First-principles data

| formula | symmetry | theory | remark | result | experimental value |
|---|---|---|---|---|---|
| CsCu₂I₃ | Cmcm, orthorhombic | DFT-r2SCAN | - | formation energy from the elements -0.74 eV per atom | - |
| alpha-BiTaO₄ | - | DFT-PBE | - | formation energy from the elements -2.22 eV per atom | - |
| 2H-WSe2 | P63/mmc | PBE+D3 | the highest polar mode's | νTO(Γ) 302 cm⁻¹ | - |
| BeBr₂ | Ibam, orthorhombic | PET-MAD (a learned potential that was trained on r2SCAN), at its own relaxed structure and not DFT's | - | formation energy from the elements -1.16 eV per atom | formation enthalpy = -88.4 kcal/mol, or -1.28 eV/atom (298 K) |